Computed values

Mg3ZnO4 in I4/mmm by DFT-HSE06 => computed lowest direct bandgap 5.47 eV, volumetric mass density 4.47 g/cm3, decomposition energy (negative if stable) 29 meV atom⁻¹